HSE06 (partly with r²SCAN force constants) + T-matrix and Boltzmann transport run on 3C-CSi (space group F-43m), point defect As_{C}, +1 charge state, 1 × 10²⁰ defects per cm³, excluding phonon scattering by free carriers (remark: the same calculation in r2SCAN missed its lab check on dopants that give free carriers; the defect's scattering is probably a little low) finished: average defect scattering rate of 2 THz phonons from the force-constant difference alone = 0.040 ns⁻¹, average defect scattering rate of 3 THz phonons from the force-constant difference alone = 0.23 ns⁻¹, average defect scattering rate of 4 THz phonons from the force-constant difference alone = 0.93 ns⁻¹, average defect scattering rate of 6 THz phonons from the force-constant difference alone = 8.1 ns⁻¹, average defect scattering rate of 8 THz phonons from the force-constant difference alone = 82 ns⁻¹, average defect scattering rate of 12 THz phonons from the force-constant difference alone = 61 ns⁻¹